Crystal; Space group; System; Functional; Remark; Result
gas-phase dissociative electron attachment e⁻ + PH(NMe2) → PH⁻ + NMe2; -; -; PBE0-D3(BJ)//ωB97X-D3(BJ); not checked against measurements; thermochemical threshold energy at 0 K 1.92 eV
a-Ga2O3; -; "Ga atom (neighbours O at 1.87, 1.89 and 1.90 Å; H at 1.53 Å; nearest metal Ga at 3.04 Å; 1.53 Å from the defect) at interstitial H (charge -1; as H on metal; nearest metals Ga at 1.5 Å, Ga at 3.0 Å, Ga at 3.1 Å, Ga at 3.1 Å and Ga at 3.2 Å)"; r²SCAN ΔSCF; "not checked against measurements; a learned potential made the glass; usually not the lowest form at this charge; without the cell's charged background, about 0.2 eV higher per unit of positive charge"; core-level Ga 2p binding-energy shift (relative to its element's mean in the defect-free film) -0.41 eV
isolated neutral C–S atom pair; -; lowest-energy electronic solution found, classical scattering integral over the repulsive part of the pair potential, energy as ECM; scalar-relativistic LDA; "not checked against measurements; the basis may hold a barely bound electron too tightly"; momentum-transfer cross section (at 3000 eV) 0.152 Å²
reaction cod* → cyclo[CCH2CH2CHCHCH2CH2CH]* + H* on Ir(111); -; cod: 1,5-cyclooctadiene; optB88-vdW//rev-vdW-DF2; not checked against measurements; reaction energy (each species adsorbed separately) -0.35 eV
rock salt GaN with Zn on 18.8% of the cation sites and compensating vacancies on 6.25% of the N sites; -; stress-free, one quasi-random Ga39Zn9N45 cell; r²SCAN+rVV10; not checked against measurements; lattice constant a 4.252 Å
low-density a-InGaZnO4 model with ρ = 5.53 g·cm⁻³; -; "Zn atom (bonded to 3 O; to 4 O without the defect; 2.58 Å from the defect) at an O vacancy holding two H (charge 0; as two H on metals; the missing O was bonded to 1 In, 1 Ga and 1 Zn; nearest metals Zn at 2.6 Å, In at 2.6 Å, Ga at 2.7 Å, Zn at 2.9 Å and Zn at 3.2 Å)"; r2SCAN; "not checked against measurements; a learned potential made the glass; with the core hole its sign may differ"; "initial-state Zn 1s binding-energy shift (relative to its element's mean in the defect-free film) 1.46 eV; initial-state Zn 1s binding-energy shift (relative to the same atom without the defect) 1.17 eV"
sapphire (Al2O3); -; Sr dopant on an Al site; DD-RSH-CAM; -; "distance from the Sr atom to its nearest neighbour, O (charge +1) 2.16 Å; displacement of the Sr atom from the lattice site (charge +1) 0.50 Å; distance from the Sr atom to its nearest neighbour, O (charge 0) 2.15 Å; displacement of the Sr atom from the lattice site (charge 0) 0.50 Å; distance from the Sr atom to its nearest neighbour, O (charge -1) 2.14 Å; displacement of the Sr atom from the lattice site (charge -1) 0.47 Å"
TiN(001)/a-ZrO2/TiN(001) stack; -; "N atom (bonded to 5 Ti at 2.13 to 2.21 Å and 1 Zr at 2.25 Å; in the electrode's outer plane) in a stack"; r²SCAN ΔSCF; "atoms' shifts narrowly missed their lab check; one small model of the interface; the stack has a lower, rebuilt form"; "core-level N 1s binding energy (from the Fermi level, calibrated to one measured line) 397.12 eV; core-level N 1s binding-energy shift (relative to the mean line inside the electrode) -0.03 eV"
amorphous SiO2 surface with an OH density of 4.1 nm⁻²; -; "reaction O-SiHMe2* + H2O → O-SiMe2(OH)* + H2 (co-reactant's ligand exchange; following O-H* + SiH2Me2 → O-SiHMe2* + H2; the grafted Si is bonded to one O of the surface), lateral cell area of 1.45 nm²"; transition-state theory on HSE06-D3(BJ)//r²SCAN+rVV10; "r2SCAN+rVV10 missed its lab check on barriers; one patch of a glass that a learned potential made"; "log10 of the rate of crossing the barrier in s⁻¹ (from the gas at 1 Torr, per free site, 100 °C) -10.7; log10 of the rate of crossing the barrier in s⁻¹ (from the gas at 1 Torr, per free site, 200 °C) -8.4; log10 of the rate of crossing the barrier in s⁻¹ (from the gas at 1 Torr, per free site, 300 °C) -6.8; log10 of the rate of crossing the barrier in s⁻¹ (from the gas at 1 Torr, per free site, 400 °C) -5.7; log10 of the rate constant of crossing the barrier in s⁻¹ (from the adsorbed state, 100 °C) -6.3; log10 of the rate constant of crossing the barrier in s⁻¹ (from the adsorbed state, 200 °C) -2.8"
LaNiC2; Amm2; r2SCAN structure, axes a < b < c; r²SCAN+SOC + Boltzmann transport with a constant relaxation time; "the same calculation in r2SCAN missed its lab check on Hall coefficients for a constant mean free path; a component's sign depends on the scattering that is assumed; so anisotropic that a polycrystal's value can lie far from the mean"; "ordinary weak-field Hall coefficient at 295 K (negative if electron-like) (field along a) 5.08 ×10⁻¹⁰ m³/C; ordinary weak-field Hall coefficient at 295 K (negative if electron-like) (field along b) -0.258 ×10⁻¹⁰ m³/C; ordinary weak-field Hall coefficient at 295 K (negative if electron-like) (field along c) -0.725 ×10⁻¹⁰ m³/C; ordinary weak-field Hall coefficient at 295 K (negative if electron-like) (averaged over directions) 1.36 ×10⁻¹⁰ m³/C"
bcc Mo(001) / bcc W(001) junction; -; stacking listed from the bottom, up to 0.3% strain, close-packed rows aligned; PBEsol; "the same calculation in r2SCAN missed its lab check; an idealized interface"; work of adhesion (between the lower Mo and the upper W) 7.78 J/m²
Co(0001) + 1.2 Cl nm⁻² (terrace); -; etch step *CoCl + *Cl → CoCl2(g) (the Co is an adatom, and takes Cl from the terrace), A = 0.84 nm² per surface cell; RPBE//r²SCAN+rVV10; "not checked against measurements; the open-shell product is less sure"; "reaction energy (to the separated products) 2.14 eV; desorption energy of the gaseous product 1.91 eV"
H-passivated Si(100)-2×1 (one H on every dimer atom) after an uptake of 1.7 HF/nm²; -; recoil ejection of SiF2 from the surface, single 5.86 eV recoil event, entire SiF2 fragment knocked perpendicularly away from the surface, initially held by 2 Si–Si bonds with its Si atom 1.38 Å lower than the highest atom, lateral cell area 1.18 nm², 0 K; r²SCAN molecular dynamics; -; "magnetic moment within the SiF2's atomic spheres (at 13.3 fs) 0.00 μB; magnetic moment within the SiF2's atomic spheres (at 26.8 fs) 0.00 μB; magnetic moment within the SiF2's atomic spheres (at 46.3 fs) 0.00 μB; magnetic moment within the SiF2's atomic spheres (at 77.8 fs) 0.01 μB; magnetic moment within the SiF2's atomic spheres (at 136.3 fs) 0.00 μB; magnetic moment within the SiF2's atomic spheres (at 200.8 fs) 0.00 μB"
an isolated pair of neutral Be and Br atoms; -; lowest electronic state found; scalar-relativistic r²SCAN; -; "energy of the next electron configuration found above the lowest (0.2 Å apart) 0.73 eV; energy of the next electron configuration found above the lowest (0.25 Å apart) 0.52 eV; energy of the next electron configuration found above the lowest (0.3 Å apart) 0.42 eV; energy of the next electron configuration found above the lowest (0.35 Å apart) 0.51 eV; energy of the next electron configuration found above the lowest (0.4 Å apart) 0.72 eV; energy of the next electron configuration found above the lowest (0.45 Å apart) 0.79 eV"
the reaction HCO* → CO* + H* on Si-terminated C54-TiSi2(111); -; -; RPBE//rev-vdW-DF2; no saddle was found on the path; energy of the proposed path's top above the adsorbed reactant 0.51 eV
Hf0.25Zr0.75O2 in the polar orthorhombic phase (space group Pca2_1, No. 29) with uncompensated V_O on 1.56% of O sites; -; no applied stress, one SQS realization with cell contents Zr24Hf8O63; HSE06; not checked against measurements; "Hill bulk modulus 209 GPa; Hill shear modulus 111 GPa"
HF/H3O⁺ pathway for Si–N cleavage of the SiO_xN_y model cluster Si(OSiH3)2(NH2)-NHSiH3 in water; -; with 3 extra water molecules treated explicitly, 1 mol L⁻¹ preassembled etchant, via an associative pathway; ωB97M-V/C-PCM//B3LYP-D4; this method missed its lab check; "Gibbs energy of the third intermediate relative to the separated reactants (adduct, 25 °C) -81.7 kJ/mol; Gibbs energy of the fourth transition state relative to the separated reactants (Si-N breaks, 25 °C) -48.4 kJ/mol; Gibbs energy of the product complex relative to the separated reactants (25 °C) -112.6 kJ/mol"
gas-phase dissociative electron attachment e⁻ + Sn(nBu)Cl2 → SnCl2 + nBu⁻; -; -; PBE0-D3(BJ)//ωB97X-D3(BJ); not checked against measurements; thermochemical threshold energy at 0 K 1.08 eV
wurtzite GaN; P63mc; P on N's site next to interstitial F, charge 0, spin 1/2, about Cs symmetry, nucleus: Ga with 4 N at 1.96 to 2.01 Å and 1 F at 2.08 Å, 3.75 Å from the atom with the most spin, mean of 2 alike; HSE06; "this charge is never the stable one; the isotropic part lacks core polarization"; "isotropic ⁶⁹Ga hyperfine coupling a -11.6 MHz; axial ⁶⁹Ga hyperfine coupling b (A∥ = a + 2b) 0.47 MHz"
the gas-phase dissociative ionization e⁻ + InCl(NEt2) → In(NEt2) + Cl⁺ + 2 e⁻; -; -; PBE0-D3(BJ)//ωB97X-D3(BJ); not checked against measurements; thermochemical threshold energy at 0 K 15.50 eV
the reaction CH2C(O)CHCHCH* + O* → CH2C(O)CHCCH* + OH* on Mo(110); -; -; rev-vdW-DF2; not checked against measurements; reaction energy (each species adsorbed separately) 0.67 eV
β-Si3N4(0001) functionalized with NH2 at 6.0/nm² and NH at 6.0/nm²; -; "band of the N-H stretch of hydrogen-bonded NH2 bonded to two Si (the lower in wavenumber of 2 such; one mode per cell) at the reacting site before the step N-MoF5* + NH3 → N-MoF4(NH2)* + HF (earlier: MoF6 binds at N-H and loses F as HF; one surface proton had also moved), A_cell = 1.5 nm²"; rev-vdW-DF2; -; mean length of the stretching bonds 1.062 Å
the transition state of the gas-phase oxidative addition Co(CO)2(NO) + CH4 → CoH(CH3)(CO)2(NO); -; singlet path; ωB97X-D3(BJ); spin-contaminated; "C-H distance (breaking bond) 2.01 Å; C-H Mayer bond order (breaking bond) 0.16; Co-C distance (forming bond) 2.04 Å; Co-C Mayer bond order (forming bond) 0.79; Co-H distance (forming bond) 1.45 Å; Co-H Mayer bond order (forming bond) 0.69"
scandium-doped Hf0.5Zr0.5O2 in the polar Pca2_1 phase, Sc on 6.25% of cation sites with compensating V_O on 1.56% of O sites; -; in-plane lattice fixed to the polar phase's (001) plane at -1% biaxial strain, most stable orientation of this phase, one Hf15Zr15Sc2O63 special quasirandom structure; r²SCAN+rVV10; not checked against measurements; "shortest edge of the pseudocubic cell 4.990 Å; middle edge of the pseudocubic cell 5.107 Å; longest edge of the pseudocubic cell 5.189 Å"
amorphous oxide with a metal composition of In:Ga:Zn = 5:1:3; -; Ga atom (bonded to 4 O at 1.79 to 1.93 Å), defect-free, melt-quenched sample 4; HSE06 on r²SCAN geometries; "such values missed their lab check; a learned potential made the glass"; quadrupole coupling C_Q of ⁷¹Ga -21.5 MHz
dissociation step *Rh(C2H4)(CO)2 → *Rh(CO)2 + *C2H4 on the (110) facet of RhAl terminated by both Al and Rh; -; -; r²SCAN+rVV10//rev-vdW-DF2; the same calculation in rev-vdW-DF2 missed its lab check; activation barrier from the adsorbed reactant 0.67 eV
clean (001) surface of monoclinic WO3; -; ordered monolayer of the amine C6H7N (R-NH2 → RNH2*, R = phenyl), 1-molecule cell, 1.84 molecules/nm²; r²SCAN+rVV10 on rev-vdW-DF2 geometries; not checked against measurements; reaction energy per molecule (from the uncoated surface and the gas, negative if favourable) -1.62 eV
amorphous oxide with a metal composition of In:Ga:Zn = 3:1:1; -; "In atom (bonded to 5 O; 3.03 Å from the defect) at interstitial H (charge +1; as a hydroxyl; nearest metals In at 2.6 Å, In at 2.7 Å, In at 2.8 Å, Ga at 2.8 Å and In at 3.0 Å)"; r2SCAN; "not checked against measurements; a learned potential made the glass; without the cell's charged background, about 0.2 eV higher per unit of positive charge; with the core hole its sign may differ"; "initial-state In 1s binding-energy shift (relative to its element's mean in the defect-free film) 0.09 eV; initial-state In 1s binding-energy shift (relative to the same atom without the defect) 0.18 eV"
SiHCl2/Ru(0001); -; -; r²SCAN+rVV10//rev-vdW-DF2; the same calculation in rev-vdW-DF2 missed its lab check; formation energy (against HCl(g), SiH4(g) and H2(g)) -4.42 eV
Sc-substituted wurtzite GaN (25% cation-site substitution); -; (0001) film, +3% biaxial strain, one Ga36Sc12N48 SQS; PBEsol; not checked against measurements; "static permittivity perpendicular to c (at fixed strain) 11.88; static permittivity along c (at fixed strain) 15.34"
wurtzite AlN with Ti on 8.33% of the cation sites and C on 8.33% of the anion sites; -; stress-free, one quasi-random Al44Ti4C4N44 cell; r²SCAN+rVV10; -; "effective coordination number of Al 4.0; mean bond length of Al 1.900 Å; effective coordination number of Ti 4.0; mean bond length of Ti 1.948 Å; effective coordination number of N 4.0; mean bond length of N 1.900 Å"
gas-phase dissociative ionization e⁻ + MoO(NMe2)2 → Mo(NMe2)2⁺ + O + 2 e⁻; -; -; PBE0-D3(BJ)//ωB97X-D3(BJ); not checked against measurements; thermochemical threshold energy at 0 K 12.20 eV